[r2SCAN meta-GGA] Ba₂La₂MgTi₃O₁₂ (R3̄m, no. 166): mean Bader basin volume (Ba) = 20.4 Å³, mean Bader basin volume (La) = 18.0 Å³, mean Bader basin volume (Mg) = 4.2 Å³, mean Bader basin volume (Ti) = 6.7 Å³, mean Bader basin volume (O) = 12.3 Å³